clean amorphous InGaZnO4 surface, etch step Br2(g) → Br (on 1 In and 1 Zn) + Br (on 1 O) (Br2 breaking its Br-Br bond), 1.16 nm² cell
functional: HSE06-D3(BJ)//r2SCAN+rVV10
remark: not checked against measurements; a lower path may exist; one patch of a glass that a learned potential made
activation barrier (from an intermediate): 0.49 eV
barrier height relative to the separated reactants: -1.06 eV
reverse barrier from an intermediate: 0.15 eV
ΔE‡_overall (maximum of E_j − E_i with state j after state i): 0.49 eV

clean Ge(001)-2×1 at an in-plane strain of −1.5%, reaction Ge2H6(g) → GeH3* + GeH3* (dissociative adsorption; the two halves go to facing atoms of two dimer rows) at whichever two nearby dimer atoms give the lowest path (bare Ge and bare Ge), 2.48 nm² cell
functional: HSE06-D3(BJ)//r2SCAN+rVV10
remark: r2SCAN+rVV10 missed its lab check on barriers; a lower path may exist
activation energy from the adsorbed state: 0.53 eV
transition state energy with respect to the isolated reactants: -0.21 eV
reverse activation barrier E_a(rev): 1.45 eV
overall barrier height, largest energy difference between any state and a later, higher one: 0.53 eV

clean Si(001)-2×1, reaction NH3(g) → NH2* + H* (dissociative adsorption) at facing atoms of two dimer rows (bare Si and bare Si), 2.36 nm² cell
functional: rev-vdW-DF2//r2SCAN+rVV10
remark: r2SCAN+rVV10 missed its lab check on barriers; the path was followed in a higher electronic state
activation energy from the adsorbed state: 1.11 eV
E_TS relative to the separated reactants: -0.39 eV
reverse activation barrier E_a,r: 1.36 eV

(101)-oriented alpha-cristobalite SiO2 with a silanol number of 4.9 OH/nm2 (all single silanols), reaction O-GaMe2* + H → O-GaMe(CH2)* + H2 (hydrogen abstraction by a radical; following O-H* + GaMe3 → O-GaMe2* + CH4; the grafted Ga is bonded to one O and one OH of the surface), 1.63 nm² cell
functional: r2SCAN+rVV10
remark: not checked against measurements
activation energy from the adsorbed state: 0.22 eV
E_TS relative to the separated reactants: 0.20 eV
reverse barrier (from an intermediate): 0.43 eV
largest energy rise from any state to any later state along the reaction coordinate, including product desorption: 0.22 eV

clean Si(001)-2x1 surface whose first and second atomic layers are Ge, reaction BH3(g) → BH2* + H* (dissociative adsorption) at the two atoms of one dimer (bare Ge and bare Ge), 2.36 nm² cell
functional: r2SCAN+rVV10
remark: this method missed its lab check on barriers
activation energy from the adsorbed state: 0.13 eV
transition state energy with respect to the isolated reactants: -1.31 eV
reverse activation barrier E_a(rev): 0.16 eV

β-phase Si3N4(0001) with surface group densities of 6.0 nm⁻² (NH2) and 6.0 nm⁻² (NH), reaction N-BCl2* + NH3 + NH3 → N-BCl(NH2)* + NH3·HCl (co-reactant's ligand exchange; following N-H* + BCl3 → N-BCl2* + HCl; the grafted B is bonded to one NH of the surface), 1.50 nm² cell
functional: rev-vdW-DF2//r2SCAN+rVV10
remark: r2SCAN+rVV10 missed its lab check on barriers
activation energy from the adsorbed state: 0.41 eV
transition state energy with respect to the isolated reactants: -0.84 eV
activation energy of the reverse reaction starting from the adsorbed products: 0.56 eV

amorphous TiO2 with 4.1 OH/nm², reaction O-H* + MoOCl4 → O-MoOCl3* + HCl, 1.46 nm² cell
functional: r2SCAN+rVV10
remark: this method missed its lab check on barriers; a lower path may exist; one patch of a glass that a learned potential made
activation barrier from the adsorbed state: 0.56 eV
TS energy relative to separated reactants: -0.69 eV

H-passivated Si(001) (2×1) in which the first atom's dimer partner is one C atom, reaction H* + H* → H2(g) (recombinative desorption) at neighbouring atoms of two dimers in one row (Si-H and Si-H), 2.36 nm² cell
functional: rev-vdW-DF2//r2SCAN+rVV10
remark: r2SCAN+rVV10 missed its lab check on barriers
forward reaction barrier, E_a,fwd: 2.14 eV
activation energy of the reverse reaction starting from the adsorbed products: -0.10 eV
overall barrier height, largest energy difference between any state and a later, higher one, counting desorption: 2.31 eV

bare Cu(111), reaction AlMe3 → C3H8Al* + H* (by C-H scission; AlMe3 = trimethylaluminium), 0.88 nm² cell
functional: RPBE//r2SCAN+rVV10
remark: r2SCAN+rVV10 missed its lab check on barriers
activation barrier from the adsorbed state: 1.17 eV
TS energy relative to separated reactants: 1.55 eV

bare a-HfO2, etch step *OH + *OH → *O + H2O(g) (H2O forming from OH and a neighbouring OH; once the site has reacted with 2 HBr), 1.19 nm² cell
functional: rev-vdW-DF2//r2SCAN+rVV10
remark: not checked against measurements; one patch of a glass that a learned potential made; the initial surface may have a lower form
ΔE‡: 1.22 eV
E_a,rev (from the adsorbed products): 0.74 eV
maximum energy climb along the path through desorption, from any state to a later one: 1.57 eV

w-CoO(0001) with a bridging OH density of 5.7 × 10¹⁴ cm⁻² (Co native oxide model), reaction H2 → H* + H*, 1.40 nm² cell
functional: r2SCAN+rVV10
remark: this method missed its lab check on barriers
activation barrier from the adsorbed state: 0.40 eV
TS energy relative to separated reactants: 0.29 eV

OH-terminated a-WO3 (4.1 OH/nm²) as a model for tungsten native oxide, reaction Ru(dmpd)2 → C14H21Ru* + H* (by C-H scission; Ru(dmpd)2 = bis(2,4-dimethylpentadienyl)ruthenium), 1.46 nm² cell
functional: HSE06-D3(BJ)//r2SCAN+rVV10
remark: r2SCAN+rVV10 missed its lab check on barriers; a higher saddle may lie on the way; an unconfirmed saddle; one patch of a glass that a learned potential made
activation barrier from the adsorbed state: 2.02 eV